compound; symmetry; functional; result
Ba2LaB18; P4/mmm; r²SCAN; "shear modulus 142 GPa; Young's modulus 329 GPa; Poisson ratio 0.16; density 4.47 g/cm³; hydrostatic bulk modulus 161 GPa; universal anisotropy index 0.46"
Ba2Pt6GaAl; R-3m; r²SCAN; mean interband ε2 from 800 to 2500 nm 34
Na2CaHfS4; P2/m; r²SCAN; distance to the next valence band 0.17 eV
K2IrBr2Cl4; I4/mmm; r²SCAN+rVV10; "site moments (Ir) 0.51 μB; site moments (Br) 0.05 μB; site moments (Cl) 0.05 μB"